Computed values

[r2SCAN+rVV10//rev-vdW-DF2] SiCl2* → SiCl* + Cl* on Rh(111) precovered with 7.9 CO/nm², cell cross-section 1.01 nm^2 (remark: the same calculation in rev-vdW-DF2 missed its lab check on clean surfaces' barriers; the slab's lower magnetic state isn't used): activation energy (Ea) relative to the adsorbed reactant state = 0.44 eV, reverse reaction barrier with respect to separately adsorbed products = 0.63 eV, ETS(covered) − ETS(clean), both relative to the gas phase = 0.77 eV
[r2SCAN+rVV10//rev-vdW-DF2] the reaction CH3NCH2* → CH3NCH* + H* on Si-terminated NbSi2(10-12) (remark: the same calculation in rev-vdW-DF2 missed its lab check): activation energy (Ea) relative to the adsorbed reactant state = 0.64 eV, transition-state energy relative to the gas-phase reactant = -1.33 eV